First-principles data

ordered NaCuSe0.5S0.5 (Pmmn, No. 59) by an independent-particle absorption spectrum (r2SCAN+rVV10, shifted to HSE06's gap) => calculated height of the onset of absorption above the band gap 0.01 eV, birefringence at 589 nm 0.529, refractive index at 589 nm 2.61
Mg6NbO8 (Pmma, No. 51), gap: G0W0, wavelength: 589, thickness: 500 by an independent-particle absorption spectrum (r2SCAN, shifted to G0W0's gap) => calculated height of the onset of absorption above the band gap 0.29 eV, refractive index at 589 nm 1.89, birefringence at 589 nm 0.272
Lu2ZnS4 (R-3m), gap: HSE06, wavelength: 400, thickness: 500 by an independent-particle absorption spectrum (r2SCAN, shifted to HSE06's gap) => calculated height of the onset of absorption above the band gap 1.21 eV, refractive index at 400 nm 2.72, birefringence at 400 nm 0.033
Zn3Ti4Mo3O20 (P2/c, No. 13), gap: own, wavelength: 589, thickness: 500 by r2SCAN meta-GGA => calculated height of the onset of absorption above the band gap 0.10 eV, calculated Kane energy of the transition across the least direct gap 0.17 eV, refractive index at 589 nm 2.53, birefringence at 589 nm 0.232
Dy6H8S5 (R-3m) by an independent-particle absorption spectrum (r2SCAN+rVV10, shifted to HSE06's gap) (remark: 4f levels left out) => calculated height of the onset of absorption above the band gap 0.25 eV, birefringence at 589 nm 0.217, refractive index at 589 nm 2.82
K6(XeO6)(O2) (P-1) by an independent-particle absorption spectrum (r2SCAN, shifted to G0W0's gap) => calculated height of the onset of absorption above the band gap 0.14 eV, birefringence at 589 nm 0.049, refractive index at 589 nm 1.60
distorted perovskite strontium hafnium sulfide, gap: HSE06, wavelength: 248, thickness: 500 by an independent-particle absorption spectrum (r2SCAN+rVV10, shifted to HSE06's gap) => calculated height of the onset of absorption above the band gap 0.06 eV, refractive index at 248 nm 1.74, birefringence at 248 nm 0.171
witherite (barium carbonate), gap: HSE06, wavelength: 589, thickness: 500 by an independent-particle absorption spectrum (r2SCAN, shifted to HSE06's gap) => calculated height of the onset of absorption above the band gap 0.90 eV, refractive index at 589 nm 1.65, birefringence at 589 nm 0.145 [lab value: refractive index = 1.6 (pigment), size of the birefringence = 0.148 (witherite, at 589 nm, gamma minus alpha)]